Simulation summary

| Formula | Space group | System | Method | Result |
|---|---|---|---|---|
| InAu₂SbBi₂ | R3m | (11-20) slab, t_film = 4.7 Å | PBEsol | specific surface energy 0.47 J/m^2 |
| Ge2PtSe2Te2 | C2/m | sheet, 1 layer | TASK | electron affinity χ 4.32 eV |